Task: estimate the r2SCAN+rVV10 result for interstitial Ar (Ar_i) in ordered AlSb0.5As0.5 (space group P-4m2) (chemically ordered alloy).
Answer: closest argon–arsenic distance, charge state +2 2.79 Å